Within PBEsol, a neutral Te interstitial in Th7Te12 (P-6) (38-atom cell) is found to have an electronic density of states near the Fermi level (within about 0.4 eV) of 0.345 states/eV per atom. Within r2SCAN+D3(BJ), theta-Al2Cu (I4/mcm) is found to have an electronic density of states near the Fermi level (within about 0.4 eV) of 0.318 states/eV per atom. Within BLYP, Co2AlSi2 (P-3m1) is found to have an electronic density of states near the Fermi level (within about 0.4 eV) of 0.327 states/eV per atom. Within HSE06, a neutral missing Y atom (12-fold site) in Y4RuIr (C2/c) (periodic cell with 24 atoms) is found to have an electronic density of states near the Fermi level (within about 0.4 eV) of 0.569 states/eV per atom. A neutral missing Si atom in V3SiC (Pnma) (periodic cell with 40 atoms) was studied in r2SCAN+D3(BJ)-ATM, where its electronic density of states near the Fermi level (within about 0.4 eV) equals 0.621 states/eV per atom. Within r²SCAN, a neutral Ir-on-Sn antisite defect in Sr5IrSnN2 (P4/mmm) (periodic cell with 36 atoms) (remark: not the ground state; doubtful) is found to have an electronic density of states near the Fermi level (within about 0.4 eV) of 0.353 states/eV per atom and a net spin magnetisation per cell of 9.475 μ_B. Within PBEsol, Ag substituting for Mo in MoAl5 (R-3c) (12.5% Ag) is found to have an electronic density of states near the Fermi level (within about 0.4 eV) of 0.318 states/eV per atom. MoCu3Se4 (P-43m) was studied in PBEsol, where its electronic density of states near the Fermi level (within about 0.4 eV) equals 0.773 states/eV per atom. Within PBEsol, Pt substituting for Ni in Hf2NiAsP (P6_3/mmc) (1/6 substitution) is found to have an electronic density of states near the Fermi level (within about 0.4 eV) of 0.228 states/eV per atom. Mn2Pt2Ni7 (C2/m) was studied in r²SCAN, where its electronic density of states near the Fermi level (within about 0.4 eV) equals 0.777 states/eV per atom, its spin polarisation of the electronic states near the Fermi level equals -57.46 % and its max. atomic spin moment ms equals 3.732 μ_B. Within optB88-vdW, Fe substituting for Ta in 2H-tantalum(IV) selenide (P6_3/mmc) (1/8 substitution) is found to have an electronic density of states near the Fermi level (within about 0.4 eV) of 0.515 states/eV per atom, a spin polarisation of the electronic states near the Fermi level of -0.48 %, a net spin magnetisation per cell of 0.662 μ_B and a max. atomic spin moment ms of 0.143 μ_B. Within r2SCAN+SOC, Ga substituting for Ti in A15 Ti3Pt (1/24 substitution) is found to have an electronic density of states near the Fermi level (within about 0.4 eV) of 1.082 states/eV per atom. Hg substituting for Zn in Hf4ZnGaN2 (P-6m2) (1/4 substitution) was studied in PBEsol, where its electronic density of states near the Fermi level (within about 0.4 eV) equals 0.313 states/eV per atom. P substituting for Te (site 1 of 3) in TiPt2Se3Te3 (P3m1) (1/12 substitution) was studied in rVV10, where its electronic density of states near the Fermi level (within about 0.4 eV) equals 0.523 states/eV per atom, its spin polarisation of the electronic states near the Fermi level equals 23.52 %, its net spin magnetisation per cell equals 1.403 μ_B and its max. atomic spin moment ms equals 0.345 μ_B. Within TM, D0c Pt3Al is found to have an electronic density of states near the Fermi level (within about 0.4 eV) of 0.506 states/eV per atom. Within HSE06, As substituting for Ru in CsCl-type ruthenium monoaluminide (6.25% As-doped) is found to have an electronic density of states near the Fermi level (within about 0.4 eV) of 0.392 states/eV per atom. Cd substituting for Al (12-fold site) in Mn3CoAl4 (P4/mmm) (1/16 substitution) was studied in PBEsol, where its electronic density of states near the Fermi level (within about 0.4 eV) equals 0.545 states/eV per atom, its spin polarisation of the electronic states near the Fermi level equals -29.73 %, its net spin magnetisation per cell equals 27.43 μ_B and its max. atomic spin moment ms equals 2.409 μ_B. copper monoxide (P4_2/mmc) was studied in HISS, where its electronic density of states near the Fermi level (within about 0.4 eV) equals 0.404 states/eV per atom. A neutral In vacancy (site 2 of 2) in Pd15CuIn4 (P4/mmm) (40-atom cell) was studied in PBEsol, where its electronic density of states near the Fermi level (within about 0.4 eV) equals 0.886 states/eV per atom. Rh substituting for Nb in Nb3Se4 (P63/m) (1 in 12) was studied in HSE06, where its electronic density of states near the Fermi level (within about 0.4 eV) equals 0.246 states/eV per atom. RuBiO4 (Cmcm) was studied in rSCAN, where its electronic density of states near the Fermi level (within about 0.4 eV) equals 0.399 states/eV per atom, its spin polarisation of the electronic states near the Fermi level equals 40.61 % and its max. atomic spin moment ms equals 0.664 μ_B. S substituting for Te (site 1 of 3) in Sn4Te5 (P-3m1) (20% S) was studied in LDA, where its electronic density of states near the Fermi level (within about 0.4 eV) equals 0.433 states/eV per atom. Ag substituting for Au (next to 8 Au and 4 Nb) in NbAu3 (P4/mmm) (1 in 24) was studied in r2SCAN+SOC, where its electronic density of states near the Fermi level (within about 0.4 eV) equals 0.530 states/eV per atom. Y2IrNi3As4 (P-4m2) was studied in LAK, where its electronic density of states near the Fermi level (within about 0.4 eV) equals 0.462 states/eV per atom. Within PBEsol, Co3Cu4 (R3m) is found to have an electronic density of states near the Fermi level (within about 0.4 eV) of 0.733 states/eV per atom, a spin polarisation of the electronic states near the Fermi level of -51.63 % and a max. atomic spin moment ms of 1.631 μ_B. CoPt3Ni4 (P4/mmm) was studied in WC, where its electronic density of states near the Fermi level (within about 0.4 eV) equals 1.444 states/eV per atom, its spin polarisation of the electronic states near the Fermi level equals -46.45 % and its max. atomic spin moment ms equals 1.818 μ_B. Ni4AuS8 (F-43m) was studied in r²SCAN, where its electronic density of states near the Fermi level (within about 0.4 eV) equals 0.517 states/eV per atom. A neutral Ti-on-Co antisite (8-fold site) in Ti2Co4Al3 (P-3m1) (36-atom cell) was studied in PBEsol, where its electronic density of states near the Fermi level (within about 0.4 eV) equals 0.740 states/eV per atom, its spin polarisation of the electronic states near the Fermi level equals 2.31 %, its net spin magnetisation per cell equals 4.437 μ_B and its max. atomic spin moment ms equals 0.849 μ_B. Within r²SCAN, Fe substituting for Ni in Ti2NiB2 (P4/mbm) (1/8 substitution) is found to have an electronic density of states near the Fermi level (within about 0.4 eV) of 0.563 states/eV per atom. Within r2SCAN+SOC, Ti5Rh3 (P4/mmm) is found to have an electronic density of states near the Fermi level (within about 0.4 eV) of 0.759 states/eV per atom. Within HSE06, a neutral missing Nb atom (next to 6 N) in Ta2Nb4CN5 (C2/m) (periodic cell with 36 atoms) is found to have an electronic density of states near the Fermi level (within about 0.4 eV) of 0.211 states/eV per atom. A neutral Si-on-Co antisite in ThCr2Si2-type SrCo2Si2 (I4/mmm) (25-atom cell) was studied in GAM (remark: doubtful: it relaxed to a cell whose proportions differ from the given one's by over 8%), where its electronic density of states near the Fermi level (within about 0.4 eV) equals 0.660 states/eV per atom.